Simulation summary

When Mg-site Cd (CdMg) in intermetallic MgRh$_{2}$Pt (P4/mmm, no. 123) (on 1 of 8 sublattice sites) is calculated with r²SCAN, the ΔE$_{sub}$ is 1.31 eV.
When RhBaO$_{6}$I(11-20) (P312, no. 149) (d$_{slab}$ = 10.5 Å) is calculated with PBEsol, the E$_{surf}$ is 0.85 J/m2.
We ran optPBE-vdW on InSbGeTe4 (R3m) and found that its formation enthalpy is -0.16 eV/atom.
When a neutral O vacancy (VO) (next to 1 Mo) in La$_{2}$GeMoO$_{8}$ (I-4, no. 82) (24-atom cell, chemical potentials of the pure elements) is calculated with r²SCAN, the energy of formation is 5.17 eV.
When the (110) facet of cobalt zinc germanide (Co$_{2}$ZnGe) (P4/mmm, no. 123) (d$_{slab}$ = 6.0 Å) is calculated with PBEsol, the E$_{surf}$ is 1.60 J/m2.
When HgRbF$_{2}$Br (P2$_{1}$/m, no. 11) is calculated with LDA (remark: doubtful: it includes the strain energy of another functional's geometry), the formation enthalpy is -1.81 eV/atom.
We ran HSE06 on CdHfTiO5 (Cmc21) and found that its median optical transition energy is 8.935 eV.
When a neutral Se vacancy (VSe) (site 4 of 4) in ordered Ga$_{0.75}$Al$_{0.25}$Se (P6$_{3}$mc, no. 186) (cell size N$_{atoms}$ = 48) is calculated with rVV10, the theoretical max. energy gap near E$_{F}$ is 0.347 eV and the theoretical E$_{LUMO}$ − E$_{HOMO}$ is 0.347 eV.